Relaxed structures from a DFT study of interstitial Zn at the As core of the 90° Shockley partial in AlAs (F-43m)

They can include metastable forms and reference structures, such as a clean host or a free molecule. Learned potentials proposed many of the starting structures, and made any amorphous part.

The defect in the dipole's cell (Al288As288Zn), relaxed in r2SCAN:
577
Lattice="19.6482 -19.728 0.0167 22.0094 19.728 -0.0284 0 0 16.0645" pbc="T T T"
Al 22.732 -16.018 0.016
As 22.626 -13.558 0.014
Al 18.004 -12.735 0.01
Al 24.918 -12.695 0.007
As 10.988 -10.267 0.02
As 17.978 -10.273 0.012
As 24.893 -10.246 0.009
Al 20.303 -9.45 0.013
Al 27.204 -9.45 0.002
As 20.346 -6.988 0.016
As 27.225 -6.997 0.014
Al 15.724 -6.154 0.009
Al 22.667 -6.157 0.016
Al 29.535 -6.219 0.028
Al 8.621 -6.124 0.018
As 29.587 -3.756 0.024
As 8.533 -3.668 0.02
As 15.86 -3.698 0.008
As 22.803 -3.694 0.019
Al 3.844 -2.861 0.002
Al 18.22 -2.873 0.019
Al 25.128 -2.862 0.016
As 18.586 -0.43 0.016
Al 7.949 0.408 0.038
Al 20.907 0.42 0.019
As 21.182 2.874 0.011
As 14.396 3.018 -0.007
Al 23.507 3.714 0.01
Al 30.606 3.668 0.034
Al 16.678 3.759 0.01
As 30.633 6.142 0.01
As 16.747 6.201 0.01
As 23.625 6.173 0.007
Al 12.155 6.995 -0.012
Al 19.042 7.004 0.004
Al 25.951 6.997 0.008
Al 32.975 6.974 -0.011
As 12.149 9.438 0.001
As 19.068 9.456 -0.002
As 25.998 9.459 0
Al 14.462 10.202 0.012
Al 21.37 10.278 -0.008
Al 28.323 10.29 0.003
As 14.448 12.642 0.03
As 28.307 12.753 -0.01
Al 23.647 13.567 -0.019
Al 31.908 -3.068 0.138
As 3.489 -0.413 0.059
Al 13.971 0.618 0.263
As 32.42 -0.657 0.499
Al 11.65 0.612 1.375
As 34.644 -0.619 1.617
As 12.267 -3.582 1.865
Al 39.441 0.448 1.887
As 10.961 2.937 1.93
As 20.088 15.979 1.949
As 22.084 19.3 1.946
As 16.961 -16.861 1.997
Al 19.287 -16.019 2.022
As 19.162 -13.566 2.02
As 26.063 -13.515 1.998
Al 14.462 -12.786 2.018
Al 21.48 -12.736 2.022
As 14.473 -10.301 2.02
As 21.451 -10.278 2.02
As 28.334 -10.259 2.009
Al 16.81 -9.462 2.024
Al 30.645 -9.497 2.024
Al 9.826 -9.401 2.032
Al 23.76 -9.44 2.022
As 30.638 -7.056 2.038
As 16.862 -6.991 2.03
As 23.799 -6.982 2.024
As 9.848 -6.91 2.024
Al 19.201 -6.165 2.027
Al 26.109 -6.163 2.023
Al 12.199 -6.067 1.958
As 5.05 -3.667 2.023
As 19.346 -3.702 2.035
As 26.221 -3.702 2.029
Al 35.165 -3.042 1.959
Al 21.689 -2.86 2.03
Al 28.531 -2.9 2.039
Al 14.707 -2.822 1.995
As 22.052 -0.41 2.021
As 28.8 -0.437 1.999
Al 17.538 0.407 2.045
Al 24.417 0.424 1.998
As 4.227 2.873 2.002
As 17.758 2.868 2.016
As 24.677 2.88 2.007
Al 34.135 3.59 1.966
Al 20.057 3.707 2.02
Al 27.031 3.689 2.007
Al 6.49 3.764 1.968
Al 13.227 3.799 1.979
As 34.129 6.079 1.997
As 13.29 6.236 2.011
As 20.17 6.166 2.013
As 27.126 6.159 2.008
Al 8.711 7.026 1.967
Al 15.599 6.989 2.018
Al 22.478 7.001 2.013
Al 29.464 6.984 2.025
As 15.613 9.433 2.026
As 22.523 9.462 2.005
As 29.508 9.464 2.01
Al 17.91 10.248 2.006
Al 24.838 10.294 2.005
As 17.885 12.702 1.99
As 24.821 12.757 1.995
Al 20.181 13.525 1.982
Al 27.142 13.598 2.001
Al 22.368 16.84 1.964
Al 32.955 -6.352 2.077
As 32.941 -3.934 2.139
Al 7.375 -2.789 2.06
As 15.266 -0.425 2.072
Al 4.674 0.43 2.052
As 31.705 2.828 2.081
As 7.049 -0.339 2.179
Al 31.057 0.437 2.19
As 11.795 -0.391 3.684
Al 11.21 -2.764 3.933
As 38.622 -0.515 3.94
Al 34.152 0.388 3.852
As 20.442 -16.86 4.024
Al 22.748 -16.019 4.03
As 15.616 -13.67 4.027
As 22.632 -13.561 4.027
Al 17.964 -12.794 4.027
Al 24.933 -12.722 4.022
As 10.985 -10.285 4.034
As 17.96 -10.321 4.026
As 24.901 -10.264 4.025
Al 20.289 -9.474 4.027
Al 13.311 -9.417 4.017
Al 27.206 -9.445 4.02
As 20.347 -7.008 4.029
As 27.226 -6.991 4.032
As 13.341 -6.926 3.997
Al 22.666 -6.159 4.031
Al 29.533 -6.207 4.044
Al 15.699 -6.133 4.033
Al 8.691 -6.008 4.033
As 36.347 -3.756 3.979
As 15.806 -3.665 4.044
As 22.814 -3.698 4.034
As 8.726 -3.493 4.04
Al 3.818 -2.872 4.022
Al 18.188 -2.859 4.033
Al 25.138 -2.857 4.045
As 3.483 -0.419 4.015
As 25.486 -0.406 4.047
Al 1.168 0.418 3.994
Al 14.09 0.391 4.046
Al 20.906 0.42 4.038
As 35.264 2.689 4.012
As 14.317 2.865 3.971
As 21.195 2.875 4.021
As 28.166 2.876 4.047
As 7.562 3.02 4.002
Al 37.755 3.578 3.986
Al 16.614 3.686 4.014
Al 23.521 3.714 4.017
Al 9.863 3.795 3.958
As 16.717 6.146 4.023
As 9.856 6.242 3.967
As 23.639 6.177 4.015
Al 12.154 7.028 4.013
Al 19.019 6.972 4.019
Al 25.965 7.01 4.014
Al 32.962 6.952 4.016
As 19.055 9.43 4.013
As 12.154 9.468 4.019
As 26.02 9.481 4.009
Al 14.472 10.217 4.042
Al 21.358 10.264 4.013
Al 28.349 10.328 4.014
As 21.33 12.723 4.003
As 28.366 12.813 4.004
Al 16.746 13.507 3.998
Al 23.635 13.555 4.001
As 23.524 16.013 3.986
Al 18.992 16.763 3.988
As 29.592 -3.749 4.058
Al 31.89 -2.986 4.121
As 18.569 -0.415 4.089
Al 27.827 0.431 4.083
Al 30.537 3.672 4.102
As 30.615 6.142 4.052
As 14.468 12.655 4.069
As 31.954 -0.507 4.212
Al 8.063 0.624 4.271
Zn 36.635 0.372 4.681
Al 10.379 0.611 5.391
As 10.977 2.947 5.943
As 16.944 -16.91 6.035
Al 19.276 -16.038 6.029
As 19.154 -13.58 6.036
As 26.063 -13.513 6.042
Al 14.455 -12.788 6.033
Al 21.475 -12.744 6.033
As 14.471 -10.305 6.016
As 21.447 -10.282 6.035
As 28.344 -10.256 6.024
Al 16.807 -9.471 6.029
Al 30.652 -9.475 6.04
Al 9.824 -9.405 6.039
Al 23.758 -9.439 6.029
As 16.863 -7.004 6.025
As 23.801 -6.979 6.038
As 30.655 -7.031 6.049
As 9.845 -6.914 6.037
Al 19.198 -6.174 6.031
Al 26.114 -6.155 6.041
Al 12.194 -6.069 6.024
As 5.027 -3.699 6.024
As 19.338 -3.715 6.029
As 12.256 -3.581 6.026
Al 35.241 -2.994 6.01
Al 21.674 -2.87 6.032
Al 7.34 -2.807 6.03
As 34.896 -0.572 6.005
As 22.013 -0.421 6.036
Al 24.324 0.441 6.026
Al 39.516 0.382 6.035
As 4.218 2.879 6.029
As 17.735 2.862 6.026
As 24.649 2.892 6.035
Al 13.264 3.733 5.987
Al 20.048 3.692 6.025
Al 26.992 3.727 6.046
Al 6.49 3.765 6.035
As 34.126 6.079 6.023
As 13.288 6.187 6.005
As 20.166 6.155 6.026
As 27.109 6.187 6.034
Al 8.717 7.023 5.985
Al 15.591 6.974 6.031
Al 22.477 6.988 6.023
As 15.612 9.422 6.046
As 22.52 9.449 6.02
As 29.502 9.474 6.029
Al 17.911 10.242 6.02
Al 24.835 10.279 6.018
As 17.889 12.696 6.009
As 24.811 12.74 6.009
Al 20.185 13.524 6.024
Al 27.13 13.575 6.007
As 20.096 15.979 6.026
Al 22.383 16.833 6.013
As 22.176 19.3 6.036
Al 32.958 -6.262 6.081
As 32.967 -3.819 6.132
As 26.239 -3.692 6.055
Al 28.553 -2.868 6.078
Al 14.667 -2.8 6.069
As 6.774 -0.408 6.102
As 28.939 -0.418 6.134
Al 4.505 0.419 6.066
Al 17.369 0.414 6.082
As 31.716 2.827 6.146
Al 34.123 3.588 6.068
Al 29.449 6.999 6.054
As 14.986 -0.352 6.194
Al 31.335 0.397 6.38
As 10.236 -0.404 7.685
Al 10.85 -2.786 7.939
Al 35.992 0.423 7.914
As 20.433 -16.857 8.046
Al 22.735 -16.018 8.048
As 15.666 -13.57 8.039
As 22.629 -13.558 8.043
Al 17.995 -12.741 8.044
Al 24.92 -12.693 8.036
As 10.979 -10.28 8.049
As 17.973 -10.28 8.042
As 24.896 -10.244 8.038
Al 20.298 -9.455 8.042
Al 13.316 -9.447 8.028
Al 27.207 -9.447 8.031
As 13.368 -6.972 8.008
As 20.339 -6.994 8.045
As 27.23 -6.994 8.045
Al 15.717 -6.161 8.034
Al 22.658 -6.16 8.044
Al 8.619 -6.123 8.049
As 36.325 -3.818 8.029
As 15.852 -3.703 8.033
As 22.783 -3.7 8.047
Al 18.21 -2.878 8.041
Al 25.099 -2.859 8.043
As 18.57 -0.434 8.035
As 25.388 -0.403 8.046
As 38.309 -0.444 8
Al 20.883 0.421 8.03
Al 27.7 0.449 8.03
As 35.446 2.835 8.022
As 7.627 2.883 8.015
As 21.178 2.873 8.039
As 14.397 3.016 8.022
Al 23.502 3.716 8.044
Al 37.779 3.702 8.016
Al 9.881 3.775 7.958
Al 16.681 3.755 8.037
As 9.851 6.22 7.987
As 16.75 6.198 8.04
As 23.623 6.175 8.04
Al 12.158 6.993 8.013
Al 19.045 7.002 8.035
Al 25.948 7.001 8.047
Al 32.954 6.958 8.033
As 12.154 9.436 8.019
As 19.069 9.454 8.032
As 25.996 9.462 8.034
Al 14.457 10.226 8.049
Al 21.373 10.271 8.032
Al 28.322 10.288 8.041
As 21.347 12.726 8.031
As 28.306 12.752 8.025
Al 16.739 13.467 8.026
Al 23.652 13.559 8.025
As 23.553 16.015 8.022
Al 18.922 16.817 8.02
Al 29.541 -6.218 8.059
As 29.611 -3.762 8.076
As 8.532 -3.667 8.051
Al 3.851 -2.865 8.05
As 3.514 -0.415 8.129
Al 1.201 0.426 8.1
Al 7.947 0.408 8.073
As 28.133 2.885 8.064
Al 30.513 3.669 8.136
As 30.606 6.141 8.073
As 14.439 12.675 8.077
Al 31.921 -3.029 8.2
Al 13.974 0.616 8.29
As 32.319 -0.607 8.591
Al 11.652 0.61 9.405
As 34.698 -0.585 9.718
As 12.267 -3.582 9.894
As 16.973 -16.85 10.037
As 19.168 -13.558 10.049
As 26.063 -13.518 10.027
Al 14.462 -12.772 10.05
Al 21.482 -12.735 10.05
As 14.47 -10.29 10.045
As 21.449 -10.277 10.049
As 28.336 -10.269 10.035
Al 30.654 -9.52 10.045
Al 26.097 -6.179 10.049
Al 12.199 -6.067 9.985
As 26.187 -3.719 10.048
Al 35.143 -3.01 10.004
Al 14.707 -2.823 10.025
As 28.748 -0.459 10.013
Al 24.276 0.445 10.047
Al 39.368 0.429 10.012
As 4.228 2.873 10.036
As 10.963 2.936 9.96
As 17.757 2.864 10.046
Al 34.157 3.577 10.035
Al 6.491 3.763 9.999
Al 13.229 3.797 10.009
As 34.128 6.075 10.026
As 13.29 6.235 10.04
As 20.17 6.163 10.046
Al 8.712 7.019 9.995
Al 15.599 6.986 10.046
Al 22.477 6.998 10.049
As 22.525 9.458 10.044
Al 17.912 10.244 10.045
Al 24.839 10.293 10.043
As 17.885 12.696 10.042
As 24.826 12.755 10.037
Al 20.174 13.538 10.032
Al 27.146 13.597 10.038
As 20.074 15.997 10.023
Al 22.358 16.844 10.02
As 22.033 19.3 10.028
Al 19.288 -16.013 10.051
Al 16.808 -9.456 10.052
Al 9.825 -9.4 10.062
Al 23.757 -9.445 10.05
As 30.65 -7.086 10.05
As 16.855 -6.988 10.058
As 23.787 -6.989 10.051
As 9.848 -6.909 10.053
Al 32.943 -6.304 10.128
Al 19.193 -6.167 10.055
As 5.058 -3.668 10.066
As 19.324 -3.705 10.064
Al 21.659 -2.864 10.055
Al 28.491 -2.921 10.058
Al 7.382 -2.789 10.097
As 15.265 -0.427 10.102
As 21.953 -0.41 10.064
Al 4.691 0.432 10.11
Al 17.538 0.403 10.075
As 31.719 2.773 10.138
As 24.645 2.89 10.06
Al 20.055 3.703 10.053
Al 26.998 3.716 10.08
As 27.112 6.179 10.061
Al 29.457 6.985 10.086
As 15.613 9.431 10.052
As 29.506 9.465 10.052
As 32.899 -3.867 10.239
As 7.062 -0.339 10.221
Al 31.013 0.389 10.411
As 11.8 -0.392 11.716
Al 35.755 0.415 11.847
As 38.141 -0.425 11.938
Al 27.187 -9.491 12.048
Al 13.314 -9.406 12.045
As 13.341 -6.917 12.028
As 29.485 -3.919 12.042
As 36.289 -3.757 12.033
Al 11.215 -2.765 11.966
Al 1.146 0.423 12.043
Al 27.673 0.419 11.993
As 14.316 2.865 12.005
As 35.442 2.856 12.009
As 7.562 3.019 12.035
Al 16.614 3.682 12.046
Al 37.786 3.698 12.006
Al 9.863 3.791 11.99
As 9.853 6.237 11.998
Al 12.152 7.019 12.045
Al 32.973 6.963 12.039
As 19.057 9.425 12.049
As 26.02 9.488 12.05
Al 21.357 10.265 12.048
As 21.331 12.725 12.039
As 28.372 12.816 12.039
Al 16.726 13.508 12.04
Al 23.635 13.558 12.037
As 23.526 16.016 12.028
Al 18.895 16.849 12.002
As 20.443 -16.852 12.056
Al 22.746 -16.02 12.062
As 15.671 -13.57 12.05
As 22.626 -13.565 12.058
Al 17.999 -12.741 12.055
Al 24.926 -12.738 12.052
As 10.987 -10.276 12.062
As 17.977 -10.281 12.056
As 24.883 -10.287 12.055
Al 20.301 -9.456 12.057
As 27.184 -7.052 12.056
As 20.343 -6.997 12.058
Al 29.5 -6.338 12.056
Al 22.659 -6.162 12.058
Al 15.7 -6.128 12.065
Al 8.697 -6.009 12.066
As 15.802 -3.662 12.078
As 22.782 -3.703 12.059
As 8.734 -3.495 12.073
Al 3.819 -2.868 12.059
Al 18.183 -2.859 12.071
Al 25.096 -2.873 12.055
As 3.468 -0.416 12.056
As 18.546 -0.415 12.136
As 25.37 -0.416 12.051
Al 14.094 0.39 12.081
Al 20.874 0.424 12.098
As 28.184 2.849 12.081
As 21.182 2.876 12.064
Al 30.597 3.627 12.145
Al 23.503 3.722 12.065
As 16.717 6.142 12.051
As 30.631 6.113 12.097
As 23.632 6.183 12.057
Al 19.019 6.968 12.053
Al 25.956 7.021 12.061
As 12.149 9.456 12.053
Al 14.467 10.203 12.066
Al 28.35 10.335 12.051
As 14.458 12.638 12.091
Al 31.702 -3.049 12.238
Al 8.077 0.626 12.306
As 31.173 -0.63 12.735
Al 10.388 0.613 13.426
As 28.898 -0.611 13.846
As 34.849 -0.465 13.895
As 16.952 -16.857 14.047
Al 28.469 -3.032 14.042
Al 35.136 -2.936 14.024
Al 39.302 0.415 13.972
As 10.978 2.949 13.978
Al 13.265 3.735 14.022
Al 34.258 3.702 14.047
As 13.285 6.188 14.042
As 34.188 6.165 14.044
Al 8.713 7.013 14.02
As 17.884 12.696 14.038
As 24.815 12.742 14.041
Al 20.169 13.551 14.037
Al 27.133 13.577 14.039
As 20.058 16.017 14.013
Al 22.348 16.857 14.024
As 22.015 19.316 14.01
Al 19.277 -16.025 14.06
As 19.161 -13.567 14.065
As 26.059 -13.518 14.076
Al 14.506 -12.722 14.056
Al 21.477 -12.743 14.067
As 14.491 -10.255 14.051
As 21.442 -10.284 14.068
As 28.336 -10.27 14.058
Al 23.75 -9.455 14.062
Al 30.647 -9.499 14.08
Al 9.828 -9.402 14.071
Al 16.827 -9.442 14.063
As 30.642 -7.06 14.087
As 16.872 -6.982 14.061
As 23.776 -7.001 14.068
As 9.849 -6.912 14.072
Al 32.95 -6.311 14.107
Al 19.207 -6.163 14.068
Al 26.086 -6.208 14.067
Al 12.198 -6.067 14.059
As 26.159 -3.755 14.068
As 5.033 -3.697 14.053
As 19.342 -3.706 14.068
As 12.259 -3.58 14.062
Al 21.679 -2.867 14.074
Al 7.346 -2.808 14.062
Al 14.67 -2.799 14.108
As 6.782 -0.408 14.13
As 22.017 -0.418 14.084
Al 4.515 0.421 14.088
Al 17.366 0.415 14.132
Al 24.327 0.445 14.071
As 4.217 2.88 14.061
As 17.729 2.862 14.065
As 24.657 2.893 14.069
Al 20.041 3.693 14.067
Al 27.006 3.717 14.06
Al 6.489 3.762 14.068
As 20.162 6.154 14.063
As 27.117 6.18 14.064
Al 15.592 6.967 14.06
Al 22.471 6.99 14.061
Al 29.457 7.001 14.075
As 15.614 9.412 14.069
As 22.52 9.45 14.053
As 29.506 9.475 14.059
Al 17.908 10.241 14.051
Al 24.834 10.283 14.054
As 32.924 -3.873 14.152
As 14.983 -0.351 14.234
As 31.929 2.838 14.153
Al 32.609 0.452 14.361
As 10.238 -0.404 15.719
Al 35.953 0.431 15.885
As 13.374 -6.963 16.048
As 36.299 -3.789 16.01
Al 10.851 -2.786 15.974
As 25.544 -0.412 16.01
As 38.253 -0.441 16.014
Al 1.165 0.423 16.048
Al 27.913 0.435 15.986
As 7.626 2.883 16.048
As 28.22 2.876 16.039
As 35.462 2.854 16.049
Al 37.792 3.715 16.031
Al 9.88 3.776 15.993
As 9.849 6.221 16.025
As 21.343 12.734 16.039
Al 16.73 13.484 16.041
As 23.545 16.025 16.024
Al 18.906 16.822 16.025
As 20.429 -16.855 16.072
As 15.675 -13.556 16.07
Al 13.326 -9.437 16.068
